Compound & Symmetry & System & Theory & Remark & Result & measured \\
\hline
InScO3 & R3m, no. 160 & - & r2SCAN & doubtful & hole effective mass (harmonic mean over directions) 0.777 m_0 & - \\
CdZnTe2 & P3m1, no. 156 & +1.6% biaxial strain parallel to (0001), zero out-of-plane strain & PBE+D3(BJ) & - & hole effective mass (harmonic mean over directions) 0.203 m_0 & - \\
GeC5 & P3m1 & +1.2% biaxial strain in the (0001) plane & PBEsol & - & hole effective mass (harmonic mean over directions) 0.454 m_0; strain energy per atom 4.653 meV atom⁻¹; average in-plane stress (tensile positive) 8.153 GPa & - \\
Zn4GeSiO8 & I-4, no. 82 & -1% [110] uniaxial strain & PBE & doubtful & hole effective mass (harmonic mean over directions) 3.235 m_0 & - \\
cubic perovskite lead titanate & - & at a pressure of 8 GPa & PBEsol & - & hole effective mass (harmonic mean over directions) 0.397 m_0 & - \\
K2LiVS4 & Fddd, no. 70 & biaxial ε∥ = +2%, (001) plane & LDA & - & hole effective mass (harmonic mean over directions) 1.921 m_0; strain energy per atom 2.531 meV atom⁻¹; average in-plane stress (tensile positive) 0.840 GPa & - \\
Mg2SnSiO6 & Cm & - & PBEsol & doubtful & hole effective mass (harmonic mean over directions) 3.548 m_0 & - \\
wurtzite GaP & P63mc & - & LDA & - & hole effective mass (harmonic mean over directions) 0.221 m_0 & GaP (zincblende, F-43m): hole mass 0.5 m_e (300 K) \\
La3Al3N2O6 & Cm, no. 8 & -3% [010] uniaxial strain & PBEsol & - & hole effective mass (harmonic mean over directions) 3.628 m_0; strain energy per atom 7.506 meV atom⁻¹; stress along the uniaxial loading direction (positive for tension) -5.315 GPa & - \\
cubic lanthanum aluminate & Pm-3m, no. 221 & -1.5% [110] uniaxial strain & PBE+D3 & doubtful & hole effective mass (harmonic mean over directions) 0.910 m_0 & - \\
GeSiO4 & C222_1, no. 20 & - & PBE & - & hole effective mass (harmonic mean over directions) 2.641 m_0; ω_max(Γ) of the simulation cell 1078 cm⁻¹ & - \\
Cs2ZrBrI5 & I4mm, no. 107 & - & r²SCAN+D3(BJ)-ATM & doubtful & hole effective mass (harmonic mean over directions) 0.803 m_0 & - \\
Zn2SSe & P-4m2 & +0.75% biaxial strain in the (110) plane & GLLB-SC & - & hole effective mass (harmonic mean over directions) 0.358 m_0 & - \\
KMgSb & P4/nmm, no. 129 & -4.5% biaxial strain parallel to (110), zero out-of-plane strain & r²SCAN+D4 & doubtful & hole effective mass (harmonic mean over directions) 0.549 m_0 & - \\
BaCaHf2O6 & P4/mmm, no. 123 & at a pressure of 10 GPa & rSCAN & doubtful & hole effective mass (harmonic mean over directions) 1.240 m_0 & - \\
MgZnAl4O8 & F-43m, no. 216 & at a pressure of 20 GPa & SCAN & - & hole effective mass (harmonic mean over directions) 1.154 m_0 & - \\